Computed values

Ta$_{2}$Nb$_{2}$CN in Pm, #6
functional: r²SCAN
average distance from the Nb site to its 3 nearest neighbors: 2.193 angstrom